Crystal  System  Functional  Remark  C_Q(²H) [MHz]  Asymmetry parameter of the nuclear quadrupole interaction
melt-quenched amorphous InGaZnO$_4$ (quench rate 3 K/ps)  H atom (of a hydroxyl; nearest O at 1.026 and 1.47 Å; its O has Ga at 1.96 Å (which has 5 O), In at 2.40 Å (6 O), In at 2.53 Å (4 O), In at 2.57 Å (6 O)) at interstitial H (charge -1; as a hydroxyl; nearest metals In at 2.3 Å, Ga at 2.5 Å, In at 2.5 Å, Ga at 2.8 Å and Zn at 3.0 Å)  r2SCAN  such values missed their lab check, which had only other elements; a learned potential made the glass; metals trap two of the electrons, and in HSE06 such forms are almost never as stable as charge +1  0.136  0.12